Q: What does HSE06 on r²SCAN geometries give for a Zn atom (bonded to 4 O; 3.20 Å from the defect) at an O vacancy holding one H (charge +1; as H on metal; the missing O was bonded to 2 In and 1 Ga; nearest metals Ga at 1.8 Å, In at 2.0 Å, In at 2.4 Å, Zn at 3.2 Å and Zn at 3.3 Å) in amorphous InGaZnO4 (cooled at 3 K/ps) (remark: such values missed their lab check; a learned potential made the glass)?
A: The quadrupole coupling C_Q of ⁶⁷Zn is 23.5 MHz.

Q: What does HSE06 ΔSCF on r²SCAN+rVV10 geometries give for an N atom (in C2H8NOSi; bonded to 2 C and Si) of the adsorbed product of the step O-SiH(NMe2)2* + H2O → O-SiH(NMe2)(OH)* + HNMe2 (earlier: SiH(NMe2)3 binds at O-H and loses NMe2 as HNMe2) on amorphous SiO2 bearing 4.1 OH groups per square nanometer (adsorbed at a surface density of 0.69 × 10¹⁴ per cm²) (remark: its lab check passed, but had no case like this; one small patch, and a learned potential made the glass; the surface is metastable, as it has a lower form; the product may have lower forms)?
A: The core-level N 1s binding energy (from the vacuum level of the adsorbate-free surface, calibrated to one measured line) is 404.21 eV.